Calculated properties

- A15 Mo3Sn, (100) slab: RPBE O adsorption energy (RPBE) -1.31 eV, C adsorption energy (RPBE) 1.73 eV, DFT-RPBE ΔΔE_ads(C − O) 3.04 eV
- HfMoSi (Pnma): RPBE O adsorption energy (RPBE) -2.47 eV, C adsorption energy (RPBE) 1.03 eV, DFT-RPBE ΔΔE_ads(C − O) 3.49 eV
- C3Nb2Y2 (C2/m), (31-1) slab: RPBE O adsorption energy (RPBE) -2.552 eV
- TmPt2Cu (P4/mmm), (111) surface: RPBE O adsorption energy (RPBE) 0.66 eV, CO adsorption energy (RPBE) -1.22 eV, E_ads(O) − E_ads(CO) (RPBE) 1.881 eV
- LiNiO6Pt2 (C2/m), (001) slab: RPBE (remark: relaxed again to a volume 11% larger than its try's) O adsorption energy (RPBE) 3.465 eV, OOH adsorption energy (RPBE) 4.03 eV, E_ads(O) − E_ads(OOH) (RPBE) -0.56 eV
- PdZnIn (Pnma), (101) surface: RPBE (remark: relaxed again to a volume 10% larger than its try's) O adsorption energy (RPBE) 0.89 eV
- Nb2Ni7 (C2/m): RPBE O adsorption energy (RPBE) -1.526 eV
- As3Ce2Cu2O (P4/nmm), (001) slab, slab: large: RPBE O adsorption energy (RPBE) -1.327 eV
- antiperovskite CdNNi3, (100) slab: RPBE O adsorption energy (RPBE) 0.69 eV
- NbO4Ru (C2/m), (201) slab: RPBE O adsorption energy (RPBE) 0.83 eV, Cl adsorption energy (RPBE) -0.47 eV, DFT-RPBE ΔΔE_ads(O − Cl) 1.30 eV
- CsMo3S3 (P63/m), (10-10) slab: RPBE (remark: relaxed again to a volume 10% larger than its try's) O adsorption energy (RPBE) 1.80 eV, C adsorption energy (RPBE) 3.58 eV, DFT-RPBE ΔΔE_ads(C − O) 1.777 eV
- B4IrW (P-6m2), (0001) slab, slab: large: RPBE O adsorption energy (RPBE) -2.15 eV
- LaNi2SnSb (P4/nmm): RPBE (remark: −1.45 eV on another face) O adsorption energy (RPBE) -0.686 eV
- tin sesquiselenide (Sn2Se3) (P-3m1), (0001) slab: RPBE O adsorption energy (RPBE) 2.20 eV, CO adsorption energy (RPBE) -0.01 eV, E_ads(O) − E_ads(CO) (RPBE) 2.22 eV
- Y4As3 (R-3m), (0001) surface: RPBE O adsorption energy (RPBE) -3.584 eV
- B4Nb3 (Immm): RPBE O adsorption energy (RPBE) -1.455 eV
- C2GaSnV4 (P-6m2), (0001) slab: RPBE O adsorption energy (RPBE) -1.027 eV
- YFe5B2 (Immm), (103) surface: RPBE O adsorption energy (RPBE) -0.838 eV
- Pd4Ag5 (I4/mmm), (301) surface: RPBE O adsorption energy (RPBE) 1.801 eV, OOH adsorption energy (RPBE) 4.05 eV, E_ads(O) − E_ads(OOH) (RPBE) -2.25 eV
- CuTe4Y5 (I4/m), (001) slab: RPBE O adsorption energy (RPBE) -1.98 eV, H2O adsorption energy (RPBE) -0.61 eV, E_ads(O) − E_ads(H2O) (RPBE) -1.37 eV
- eta-TiNi3 (P63/mmc), (0001) surface: RPBE O adsorption energy (RPBE) -0.82 eV
- Er4S3 (R-3m), (01-18) slab: RPBE O adsorption energy (RPBE) -2.60 eV
- Rh2Y2Zn (Immm), (112) slab, slab: large: RPBE O adsorption energy (RPBE) -1.71 eV, OH adsorption energy (RPBE) -1.82 eV, E_ads(O) − E_ads(OH) (RPBE) 0.11 eV
- rock-salt zirconium(IV) carbide (Fm-3m), (100) slab: RPBE O adsorption energy (RPBE) -0.063 eV